Calculated properties

1. hexagonal AgKTe (space group P63/mmc, no. 194): r2SCAN, of the electrons alone, at long wavelengths birefringence 0.797, refractive index 2.584